DFT results

single Mo adatom on Cu(111) with 0.25 ML Ti substituted into the top layer by transition-state theory on r2SCAN+rVV10 (remark: not checked against measurements; the added element's arrangement is assumed; the prefactor is assumed, and may be tenfold off) -> per-path rate constant for adatom exchange with a surface atom at 25 °C 26 s⁻¹, per-path rate constant for adatom exchange with a surface atom at 100 °C 4900 s⁻¹, per-path rate constant for adatom exchange with a surface atom at 250 °C 1.9e+06 s⁻¹, per-path rate constant for adatom exchange with a surface atom at 400 °C 5.4e+07 s⁻¹
single Ru adatom on W(110) with 0.25 ML Pd substituted into the top layer by transition-state theory on PBEsol with r2SCAN+rVV10's prefactor (remark: not checked against measurements; the added element's arrangement is assumed; the prefactor is assumed, and may be tenfold off) -> per-path rate constant for adatom exchange with a surface atom at 25 °C 3.4e-16 s⁻¹, per-path rate constant for adatom exchange with a surface atom at 100 °C 1.3e-10 s⁻¹, per-path rate constant for adatom exchange with a surface atom at 250 °C 0.00031 s⁻¹, per-path rate constant for adatom exchange with a surface atom at 400 °C 1.1 s⁻¹